Computed values

- hexagonal ordered Ga0.5Al0.5S (P-6m2): rVV10 elastic stiffness constant C13 12.01 GPa, elastic stiffness constant C33 42.13 GPa, elastic stiffness constant C44 9.44 GPa, Poisson's ratio (Voigt–Reuss–Hill average) 0.260
- tetragonal Sr2AlNbO6 (strontium aluminum niobate) (I4/m): BEEF-vdW (remark: doubtful) elastic stiffness constant C13 106.3 GPa, elastic stiffness constant C33 275.9 GPa, elastic stiffness constant C44 119.0 GPa, Poisson's ratio (Voigt–Reuss–Hill average) 0.237, longitudinal wave speed cL in a polycrystal 7.519 km s⁻¹, shear sound speed (polycrystalline) 4.413 km s⁻¹
- tetragonal MgMoCu2 (P4/mmm): DFT (PBEsol) elastic stiffness constant C13 110.3 GPa, elastic stiffness constant C33 168.7 GPa, elastic stiffness constant C44 104.8 GPa, Poisson's ratio (Voigt–Reuss–Hill average) 0.301, longitudinal wave speed cL in a polycrystal 5.385 km s⁻¹, shear sound speed (polycrystalline) 2.873 km s⁻¹
- InAl5P6 (R3): DFT (PBEsol) elastic stiffness constant C13 44.38 GPa, elastic stiffness constant C33 165.1 GPa, elastic stiffness constant C44 34.03 GPa, Poisson's ratio (Voigt–Reuss–Hill average) 0.285, empirical-model Hv 6.297 GPa, longitudinal wave speed cL in a polycrystal 6.982 km s⁻¹
- LiRhSe2 (P-3m1): DFT (PBEsol) elastic stiffness constant C13 36.92 GPa, elastic stiffness constant C33 60.71 GPa, elastic stiffness constant C44 31.82 GPa, Poisson's ratio (Voigt–Reuss–Hill average) 0.258, longitudinal wave speed cL in a polycrystal 4.132 km s⁻¹, shear sound speed (polycrystalline) 2.361 km s⁻¹
- NbCuZn2 (P4/mmm): DFT (PBEsol) elastic stiffness constant C13 125.1 GPa, elastic stiffness constant C33 180.7 GPa, elastic stiffness constant C44 113.4 GPa, direction-averaged Drude plasma frequency 6.101 eV, ħω_p,ab 6.728 eV, Drude plasma frequency for light polarized along c 4.597 eV
- tetragonal MoIrPt (I4mm): DFT (PBEsol) elastic stiffness constant C13 232.8 GPa, elastic stiffness constant C33 491.6 GPa, elastic stiffness constant C44 166.4 GPa, direction-averaged Drude plasma frequency 6.693 eV, ħω_p,ab 7.741 eV, Drude plasma frequency for light polarized along c 3.814 eV
- Sc2Se3 (R-3c): DFT (PBEsol) elastic stiffness constant C13 55.06 GPa, elastic stiffness constant C33 112.7 GPa, elastic stiffness constant C44 37.74 GPa, Poisson's ratio (Voigt–Reuss–Hill average) 0.318, longitudinal wave speed cL in a polycrystal 4.901 km s⁻¹, shear sound speed (polycrystalline) 2.531 km s⁻¹
- LaIrPt (P-6m2): GAM elastic stiffness constant C13 50.65 GPa, elastic stiffness constant C33 114.1 GPa, elastic stiffness constant C44 28.67 GPa, Poisson's ratio (Voigt–Reuss–Hill average) 0.343, longitudinal wave speed cL in a polycrystal 3.399 km s⁻¹, shear sound speed (polycrystalline) 1.660 km s⁻¹
- tetragonal AgZr2Al (P4/mmm): DFT (PBEsol) elastic stiffness constant C13 95.53 GPa, elastic stiffness constant C33 169.5 GPa, elastic stiffness constant C44 83.49 GPa, Poisson's ratio (Voigt–Reuss–Hill average) 0.308, longitudinal wave speed cL in a polycrystal 5.080 km s⁻¹, shear sound speed (polycrystalline) 2.675 km s⁻¹
- Co2AuCu (P4/mmm): hybrid DFT (HSE06) elastic stiffness constant C13 84.74 GPa, elastic stiffness constant C33 203.6 GPa, elastic stiffness constant C44 62.15 GPa, max. atomic spin moment ms 2.298 μ_B, Poisson's ratio (Voigt–Reuss–Hill average) 0.360, longitudinal wave speed cL in a polycrystal 4.024 km s⁻¹
- rhombohedral Li2PbGeCl6 (R3): DFT (PBEsol) elastic stiffness constant C13 11.11 GPa, elastic stiffness constant C33 26.85 GPa, elastic stiffness constant C44 8.92 GPa, Poisson's ratio (Voigt–Reuss–Hill average) 0.312, longitudinal wave speed cL in a polycrystal 2.883 km s⁻¹, shear sound speed (polycrystalline) 1.506 km s⁻¹
- tetragonal KGaSnS4 (I-4): DFT (PBEsol) elastic stiffness constant C13 12.45 GPa, elastic stiffness constant C33 22.08 GPa, elastic stiffness constant C44 8.72 GPa, Poisson's ratio (Voigt–Reuss–Hill average) 0.279, longitudinal wave speed cL in a polycrystal 3.258 km s⁻¹, shear sound speed (polycrystalline) 1.804 km s⁻¹
- tetragonal ordered AlAs0.8Sb0.2 (I-4): DFT (PBEsol) elastic stiffness constant C13 51.04 GPa, elastic stiffness constant C33 101.4 GPa, elastic stiffness constant C44 47.90 GPa, Poisson's ratio (Voigt–Reuss–Hill average) 0.269, empirical-model Hv 5.581 GPa, longitudinal wave speed cL in a polycrystal 5.513 km s⁻¹
- tetragonal ordered In0.5Ga0.5BN2 (I-42m): DFT (PBEsol) elastic stiffness constant C13 167.7 GPa, elastic stiffness constant C33 448.8 GPa, elastic stiffness constant C44 156.6 GPa, Poisson's ratio (Voigt–Reuss–Hill average) 0.256, empirical-model Hv 21.08 GPa, longitudinal wave speed cL in a polycrystal 8.444 km s⁻¹
- rhombohedral TiSiC2 (R3m): DFT (PBEsol) elastic stiffness constant C13 102.1 GPa, elastic stiffness constant C33 372.8 GPa, elastic stiffness constant C44 23.47 GPa, Poisson's ratio (Voigt–Reuss–Hill average) 0.349
- rhombohedral Be3CdZn3S7 (R3m): DFT (PBEsol) elastic stiffness constant C13 48.51 GPa, elastic stiffness constant C33 172.9 GPa, elastic stiffness constant C44 32.18 GPa, Poisson's ratio (Voigt–Reuss–Hill average) 0.299, longitudinal wave speed cL in a polycrystal 5.894 km s⁻¹, shear sound speed (polycrystalline) 3.158 km s⁻¹
- rhombohedral Cu3TaS3Te (R3m): DFT (LDA) elastic stiffness constant C13 36.82 GPa, elastic stiffness constant C33 87.21 GPa, elastic stiffness constant C44 38.75 GPa, Poisson's ratio (Voigt–Reuss–Hill average) 0.244, longitudinal wave speed cL in a polycrystal 3.893 km s⁻¹, shear sound speed (polycrystalline) 2.264 km s⁻¹
- TaVNbRu (P4mm): DFT (PBEsol) elastic stiffness constant C13 158.6 GPa, elastic stiffness constant C33 361.3 GPa, elastic stiffness constant C44 83.13 GPa, Poisson's ratio (Voigt–Reuss–Hill average) 0.336, longitudinal wave speed cL in a polycrystal 5.452 km s⁻¹, shear sound speed (polycrystalline) 2.712 km s⁻¹
- rhombohedral CaZnPH (R-3m): DFT (PBEsol) elastic stiffness constant C13 29.41 GPa, elastic stiffness constant C33 112.4 GPa, elastic stiffness constant C44 48.44 GPa, Poisson's ratio (Voigt–Reuss–Hill average) 0.197, longitudinal wave speed cL in a polycrystal 6.148 km s⁻¹, shear sound speed (polycrystalline) 3.776 km s⁻¹
- tetragonal CoCuAl (I4mm): DFT (PBEsol) elastic stiffness constant C13 152.9 GPa, elastic stiffness constant C33 207.9 GPa, elastic stiffness constant C44 132.7 GPa, direction-averaged Drude plasma frequency 4.459 eV, ħω_p,ab 4.281 eV, Drude plasma frequency for light polarized along c 4.795 eV
- hexagonal LaIrCu (P-6m2): DFT (PBEsol) elastic stiffness constant C13 74.15 GPa, elastic stiffness constant C33 121.1 GPa, elastic stiffness constant C44 29.47 GPa, direction-averaged Drude plasma frequency 3.453 eV, ħω_p,ab 3.660 eV, Drude plasma frequency for light polarized along c 2.994 eV
- tetragonal BaTiN2 (I-42d): DFT (PBEsol) elastic stiffness constant C13 81.49 GPa, elastic stiffness constant C33 100.7 GPa, elastic stiffness constant C44 35.36 GPa, Poisson's ratio (Voigt–Reuss–Hill average) 0.350, longitudinal wave speed cL in a polycrystal 5.256 km s⁻¹, shear sound speed (polycrystalline) 2.526 km s⁻¹
- tetragonal Gd3NiAg2 (P4/mmm): DFT (PBEsol) elastic stiffness constant C13 63.48 GPa, elastic stiffness constant C33 100.3 GPa, elastic stiffness constant C44 27.95 GPa, max. atomic spin moment ms 7.106 μ_B, Poisson's ratio (Voigt–Reuss–Hill average) 0.354, longitudinal wave speed cL in a polycrystal 3.346 km s⁻¹
- tetragonal Al2NP (P-4m2): DFT (PBEsol) elastic stiffness constant C13 101.5 GPa, elastic stiffness constant C33 144.2 GPa, elastic stiffness constant C44 71.95 GPa, Poisson's ratio (Voigt–Reuss–Hill average) 0.290, empirical-model Hv 9.399 GPa, longitudinal wave speed cL in a polycrystal 8.664 km s⁻¹
- tetragonal WRu2Ga (P4/mmm): DFT (PBEsol) elastic stiffness constant C13 242.7 GPa, elastic stiffness constant C33 344.3 GPa, elastic stiffness constant C44 157.1 GPa, direction-averaged Drude plasma frequency 5.758 eV, ħω_p,ab 6.818 eV, Drude plasma frequency for light polarized along c 2.549 eV
- BaYSe2F (P4/mmm): DFT (PBEsol) elastic stiffness constant C13 16.87 GPa, elastic stiffness constant C33 159.0 GPa, elastic stiffness constant C44 19.20 GPa, Poisson's ratio (Voigt–Reuss–Hill average) 0.269, longitudinal wave speed cL in a polycrystal 4.528 km s⁻¹, shear sound speed (polycrystalline) 2.546 km s⁻¹
- tetragonal TiRuCu2 (P4/mmm): DFT (PBEsol) elastic stiffness constant C13 142.4 GPa, elastic stiffness constant C33 288.9 GPa, elastic stiffness constant C44 121.2 GPa, direction-averaged Drude plasma frequency 2.668 eV, ħω_p,ab 2.558 eV, Drude plasma frequency for light polarized along c 2.875 eV
- BaYIn2 (P4/mmm): hybrid DFT (HSE06) elastic stiffness constant C13 28.24 GPa, elastic stiffness constant C33 63.53 GPa, elastic stiffness constant C44 32.36 GPa, Poisson's ratio (Voigt–Reuss–Hill average) 0.264
- trigonal GaAlBP3 (P3m1): DFT (PBEsol) elastic stiffness constant C13 51.81 GPa, elastic stiffness constant C33 241.9 GPa, elastic stiffness constant C44 52.10 GPa, Poisson's ratio (Voigt–Reuss–Hill average) 0.248, empirical-model Hv 9.081 GPa, longitudinal wave speed cL in a polycrystal 7.479 km s⁻¹
- tetragonal CoRuAu2 (I-4m2): hybrid DFT (HSE06) elastic stiffness constant C13 149.3 GPa, elastic stiffness constant C33 207.1 GPa, elastic stiffness constant C44 81.69 GPa, max. atomic spin moment ms 2.272 μ_B, Poisson's ratio (Voigt–Reuss–Hill average) 0.360, longitudinal wave speed cL in a polycrystal 3.972 km s⁻¹
- LaAuNiZn (R3m): DFT (PBEsol) elastic stiffness constant C13 67.29 GPa, elastic stiffness constant C33 119.5 GPa, elastic stiffness constant C44 27.14 GPa, direction-averaged Drude plasma frequency 4.651 eV, ħω_p,ab 5.103 eV, Drude plasma frequency for light polarized along c 3.578 eV